DFT results

Compound	Space group	System	Functional	Remark	Result
a-InGaZnO$_{4}$ at a low density of 5.24 g/cm³	-	Ga atom (bonded to 4 O; 3.21 Å from the defect) at an O vacancy holding two H (charge +2; as one H on metal and a hydroxyl; the missing O was bonded to 2 Ga and 2 Zn; nearest metals Ga at 1.8 Å, Ga at 1.9 Å, Zn at 2.6 Å, Zn at 3.4 Å and Zn at 3.6 Å)	r²SCAN	not checked against measurements; a learned potential made the glass; includes a lasting rearrangement of the glass; without the cell's charged background, about 0.2 eV higher per unit of positive charge; with the core hole its sign may differ	Ga 1s XPS binding energy shift (initial-state approximation) referenced to the mean of all Ga sites in the defect-free film 0.09 eV; Ga 1s binding energy shift in the initial-state approximation, relative to the same atom without the defect 0.02 eV
YAg2	I4/mmm	r2SCAN structure	HSE	-	Fermi velocity averaged over the Fermi surface 8.03 ×10⁵ m/s
clean Si(001)-(2×1) surface	-	reaction SiH4(g) → SiH3* + H* (dissociative adsorption; SiH3 goes to the C atom and H to the Si atom) at the two atoms of one dimer (bare Si and bare C), cell cross-section 2.36 nm² parallel to the surface	transition-state theory on RPBE//r²SCAN+rVV10	r2SCAN+rVV10 missed its lab check on barriers	log10 of the reaction rate per free site in s⁻¹ from the gas at 1 Torr and 400 °C -0.1; log10 of the reaction rate per free site in s⁻¹ from the gas at 1 Torr and 600 °C 0.6; log10 of the reaction rate per free site in s⁻¹ from the gas at 1 Torr and 800 °C 1.0; log10 of the reaction rate per free site in s⁻¹ from the gas at 1 Torr and 1000 °C 1.4
a-SiO$_{2}$ (4.1 OH/nm²)	-	reaction O-H* + SiHCl3 → O-SiHCl2* + HCl, surface cell area 1.45 nm², p = 10 Pa	transition-state theory on rev-vdW-DF2//r²SCAN+rVV10	this method missed its lab check on sticking probabilities; one patch of a glass that a learned potential made; the reference surface relaxed to a lower form; the slab has a lower form	decadic logarithm of the reverse reaction rate constant, k in s⁻¹, at 250 °C 2.5; log10 of the reaction probability per impingement at T = 250 °C -8.5
gaseous NbF2Cl	-	name: chlorodifluoroniobium	CCSD(T)//ωB97X-D3(BJ)	not checked against measurements; a ground state's spin is unsure	adiabatic electron affinity (EA_a) 1.29 eV; vertical electron detachment energy of the anion 1.83 eV
H-covered Ge(001)-2×1, strained by +1.5% in its plane	-	reaction H* + H* → H2(g) (recombinative desorption) with one atom from each of two neighbouring top atoms that aren't dimerised (GeH-H and GeH-H), 2.64 nm² cell	RPBE//r²SCAN+rVV10	not checked against measurements	energy change of reaction, final state = separated products -0.27 eV; reaction energy, final state = products on the surface before desorption -0.28 eV; product desorption energy 0.01 eV
gaseous Al(NCO)3	-	-	PBE0-D3(BJ)	-	Al-L bond length (L bound through N) 1.743 Å; IAO net atomic charge on the central aluminum atom 1.44 e; Bader charge of the central Al atom 2.53 e
the reaction H2O* + Cl* → HCl* + OH* on Rh(111)	-	-	rev-vdW-DF2	this method missed its lab check; only an estimate, as no saddle converged; the top lies below the separated reactants or products	transition-state energy relative to the separately adsorbed reactants 1.46 eV
surface reaction AlH(CH$_{3}$)Cl_ads → Al(CH$_{3}$)Cl_ads + H_ads on CoAl(110), Al/Co termination	-	-	rev-vdW-DF2	-	d(Al–H) at the transition state for the bond being cleaved 2.37 Å; TS imaginary mode frequency with a frozen slab (absolute value) 378 cm⁻¹; q$_{Bader}$(ads) at the TS 0.06 e
polar orthorhombic (Pca21) Hf$_{0.5}$Zr$_{0.5}$O$_{2}$ with Sr on 3.12% of the cation sites and compensating vacancies on 1.56% of the O sites	-	unstressed, one Zr$_{16}$Hf$_{15}$SrO$_{63}$ SQS, uniform polarization inversion, polar → tetragonal → reversed polar	LDA	not checked against measurements	switching barrier E$_{b}$ 49.0 meV per formula unit; relative energy of the reversed state (initial state = 0, dopants not redistributed) 27.2 meV per formula unit; spontaneous polarisation along c, taken as half the switched charge 51.0 μC/cm²
AlN(10-10) surface with every top-layer Al capped by one NH$_{2}$ and every top-layer N capped by one H	-	reaction N-AlMe2* + NH3 → N-AlMe(NH2)* + CH4 (co-reactant's ligand exchange; following N-H* + AlMe3 → N-AlMe2* + CH4; the grafted Al is bonded to one N and one NH2 of the surface), cell cross-section 0.93 nm² parallel to the surface	HSE06-D3(BJ)//r²SCAN+rVV10	r2SCAN+rVV10 missed its lab check on barriers; a higher saddle may lie on the way	barrier height referenced to the adsorbed state 1.72 eV; TS energy vs. separated reactants 1.34 eV; reverse barrier from the adsorbed products 1.97 eV
otherwise hydrogen-saturated 2×1 silicon (001) surface	-	band of the antisymmetric Ge-H stretch of GeH3 bonded to Ge (2 modes per cell) at the reacting site after the step GeH4(g) → GeH3* + H* (at the two atoms of one dimer (bare Ge and bare Ge)), cell covering 2.4 square nanometres	rev-vdW-DF2	the product may have lower forms	ω$_{harm}$ (intensity-weighted mean) 2066 cm⁻¹
a-WO$_{3}$ surface (4.1 OH nm⁻²) representing the native oxide of tungsten	-	MoO2Cl2 adsorbed on a full inhibitor layer of (dimethylamino)trimethylsilane (bound by SiMe3(NMe2) + H* → SiC3H9* + C2H7N; 2.7 per nm²), less one molecule per cell,, cell footprint 1.46 nm²	ωB97M-V//r²SCAN+rVV10	not checked against measurements; one patch of a glass that a learned potential made	molecular E$_{ads}$, negative for exothermic adsorption -0.81 eV
Zr$_{2}$Al$_{2}$O$_{7}$ glass	-	reaction Al-O + H2O → Al-OH + H-O of one molecule with one Al-O bond, one representative 2.08 Å bond forming angles of 91°, 94° and 109° at O, with 5 O ligands on the attacked Al and 2 Al and 2 Zr on the leaving O	PBE0-D3(BJ) on r²SCAN+rVV10 geometries	not checked against measurements; a learned potential made the glass; other bonds change too; the search is unsure in glasses with a metal	initial-state energy (molecule next to the bond) referenced to the free gas and the bare glass 0.94 eV
ruthenium aluminide (RuAl)	Pm-3m, No. 221	P dopant on a Ru site (P$_{Ru}$)	LAK + defect scattering theory	not checked against measurements	dilute-limit defect resistivity per at.% 9.38 μΩ cm per at.%
H-covered Ru(0001) (θ = 1 ML, fcc sites)	-	F atom (bonded to 3 Ru of the surface; accepting an H bond from F) of reacted F2 (split into HF (with H from the slab, with no bond to the surface) and F (on Ru)), adsorbed at an areal density of 0.99/nm²	RPBE ΔSCF on r²SCAN+rVV10 geometries	its lab check passed, but had no case like this; other products may be lower	F 1s BE (vs. E$_{F}$, one-point calibration to experiment) 683.15 eV
the gas-phase dissociation MgCl(NEt2) → Mg(NEt2) + Cl	-	-	r²SCAN-D4//ωB97X-D3(BJ)	not checked against measurements	energy required to break the bond at T = 0 K 4.85 eV
Σ51 (551)[1-10] symmetric tilt grain boundary in bcc Mo	-	-	GGA-PBEsol	not checked against measurements	W$_{sep}$ 4.84 J/m²
Pt(111) (clean surface)	-	reaction MoCl5 → MoCl4* + Cl* at a full inhibitor layer of acetic acid (bound by AcOH → C2H3O2* + ½ H2; 7.2 per nm²), less one molecule per cell,, cell footprint 1.67 nm²	optB88-vdW//r²SCAN+rVV10	not checked against measurements; the inhibitors move aside, over an unknown barrier	apparent activation energy relative to the separated reactants 0.22 eV; E$_{TS}$(inhibited) − E$_{TS}$(uninhibited), each at its best site 2.56 eV; energy change of reaction from isolated reactants to adsorbed products 0.18 eV
gas-phase dissociative electron attachment e⁻ + RuCpCl → RuCp⁻ + Cl	-	-	r²SCAN-D4//ωB97X-D3(BJ)	not checked against measurements; a ground state's spin is unsure	thermodynamic threshold (T = 0 K) 4.39 eV
3-hexyne adsorbed on hydroxylated monoclinic HfO2(-111), with 2.3 terminal OH and 2.3 bridging OH per nm²	-	non-dissociative adsorption, θ = 0.76 nm⁻²	rev-vdW-DF2//r²SCAN+rVV10	not checked against measurements	adsorption energy, negative when adsorption is favourable -0.76 eV
cubic rocksalt (B1) GaN with calcium and tantalum substituting 16.7% and 8.33% of the cations, respectively	-	fully relaxed Ga$_{36}$Ca$_{8}$Ta$_{4}$N$_{48}$ supercell, one special quasi-random structure	HSE06 on r²SCAN+rVV10 geometries	this method missed its lab check	calculated VBM–CBM gap (counting any defect levels) 2.8 eV
clean TiN(100) surface	-	ordered monolayer of the phosphonic acid C12H11O3P (R-PO(OH)2 → RPO3H* + ½ H2, R = biphenyl-4-yl), grafting density 4.48 molecules/nm², 2 per simulation cell	optB88-vdW on rev-vdW-DF2 geometries	this kind of calculation missed its lab check; such changes were mostly too negative; noisy by about 0.05 eV	Φ$_{coated}$ − Φ$_{uncoated}$ 0.03 eV
hydroxylated monoclinic ZrO2(-111), with 4.5 bridging OH per nm², carrying the product of O-H* + Ru(EtCp)2 → O-Ru(EtCp)* + EtCpH	-	reaction Ru(EtCp)* + H2 → RuH(EtCp)* + H* (with that H on an atom that held the fragment), cell footprint 1.33 nm²	r²SCAN+rVV10	the precursor's own reaction is doubtful	transition-state Bader charge of the reacting O atom -1.25 e; transition-state Bader charge of the reacting Ru atom 0.77 e
gaseous IF2	-	name: iodine difluoride	ωB97X-D3(BJ)	-	ω$_{harm}$ (mode 1 of 3, numbered by increasing wavenumber) 110 cm⁻¹; ω$_{harm}$ (mode 2 of 3, numbered by increasing wavenumber) 558 cm⁻¹; ω$_{harm}$ (mode 3 of 3, numbered by increasing wavenumber) 567 cm⁻¹
bixbyite scandia	-	F dopant on an O site (F$_{O}$), charge state -1	r²SCAN	such values missed their lab check	mean initial-state O 1s binding energy shift of 2 atoms at 2.7 Å from the defect centre, relative to the pristine crystal -0.02 eV; initial-state chemical shift of the oxygen 1s binding energy, referenced to the perfect host, for the atom with the 3rd highest value among 3 distinct kinds located 2.8 Å from the centre of the defect -0.21 eV; initial-state O 1s core-level binding energy shift relative to the pristine crystal for an atom 2.8 Å from the defect center (2nd highest value among 3 inequivalent site types at that distance) -0.13 eV; initial-state O 1s core-level binding-energy shift relative to the perfect crystal (single atom 2.8 Å from the defect center, highest value among 3 inequivalent sites at that distance) -0.06 eV; initial-state chemical shift of the oxygen 1s binding energy, referenced to the perfect host, for the atom with the 3rd highest value among 3 distinct kinds located 3.1 Å from the centre of the defect -0.32 eV; ΔE$_{B}$(O 1s) relative to the perfect crystal (initial state, mean of 2 atoms 3.1 Å from the defect centre, 2nd highest value among 3 kinds of site there) -0.08 eV
SiO2 on Si(001) under 1.5% biaxial tension	-	O atom (bonded to 2 Si at 1.63 to 1.68 Å with an angle of 121°; 3.3 Å from the defect's centre; 0.5 Å into the Si from the interface) at a Si dangling bond (backed by three Si, a model of the Pb1 centre) (charge 0; spin moment 1 μB; 1.1 Å into the Si from the interface) in a stack	HSE06 ΔSCF	atoms' shifts narrowly missed their lab check; one small model of the interface; the mean of any spin-split line	O 1s core-level shift (CLS) referenced to the same atom in the defect-free cell -0.01 eV
β-silicon nitride	-	C interstitial defect (C$_{i}$), charge +3, Cs symmetry, local vibrational mode: the highest of 3	PBEsol at r²SCAN's lattice	-	ν$_{harm}$ 1229 cm⁻¹
gaseous Ir(NH2NH)(chd)	-	chd: 1,3-cyclohexadiene	ωB97X-D3(BJ)	-	electric dipole magnitude 2.71 D
transition state of the gas-phase reaction MoO2Br2 + SiF(OSiH3)3 → MoO(OSi(OSiH3)3)Br2F	-	singlet path; second reactant: a molecular model of a fluoride; surface modeled: silica	ωB97X-D3(BJ)	-	r(Si–F) for the bond being broken 1.77 Å; Si-F Mayer bond order (breaking bond) 0.68; distance between the Mo and F atoms of the bond being made 2.27 Å; Mayer's bond order for the nascent molybdenum-fluorine bond 0.23; distance between the Si and O atoms of the bond being made 1.93 Å; Mayer's bond order for the nascent silicon-oxygen bond 0.58
thermal ALD of Cu on the Cu(111) surface from alternating pulses of [CuCl]3 and H$_{2}$	-	doses: 10 Pa for 2 s then 100 Pa for 10 s, with 5 s purges	a mean-field microkinetic model on RPBE//rev-vdW-DF2 (worse than guessing on published processes)	this model missed its lab check; growth may be false or begin too cold, as the functionals may put it too far downhill; no growth of Cu; that may be false, as this functional puts deposition too far uphill	net growth per cycle (GPC) of Cu at 100 °C 0.00 atoms/nm²; net growth per cycle (GPC) of Cu at 200 °C 0.12 atoms/nm²; net growth per cycle (GPC) of Cu at 400 °C 0.036 atoms/nm²
cubic diamond (carbon)	-	In on a lattice site (In$_{C}$), charge state -1, free-carrier scattering neglected, defect concentration 1 × 10²⁰ cm⁻³	HSE06 (partly with r²SCAN force constants) + T-matrix and Boltzmann transport	the same calculation in r2SCAN missed its lab check on dopants that give free carriers; from a small supercell, whose images affect the defect strongly	⟨τ$_{ph}$-def⁻¹⟩ at 4 THz (IFC perturbation only) 0.24 ns⁻¹; ⟨τ$_{ph}$-def⁻¹⟩ at 6 THz (IFC perturbation only) 1.3 ns⁻¹; ⟨τ$_{ph}$-def⁻¹⟩ at 8 THz (IFC perturbation only) 4.6 ns⁻¹; ⟨τ$_{ph}$-def⁻¹⟩ at 12 THz (IFC perturbation only) 48 ns⁻¹; ⟨τ$_{ph}$-def⁻¹⟩ at 16 THz (IFC perturbation only) 200 ns⁻¹; ⟨τ$_{ph}$-def⁻¹⟩ at 24 THz (IFC perturbation only) 110 ns⁻¹